Calculated properties

* SrLuInBr6 (P-31c): PBE energy of formation -1.69 eV/atom
* CoO2 (Pnnm, no. 58): r2SCAN+U net moment 0.33 μB/atom